1. ScPt2In7(103) surface in No. 139: DFT (r2SCAN) work function 3.91 eV
2. Cd5TeS4 in No. 119: r2SCAN+rVV10 B0 58 GPa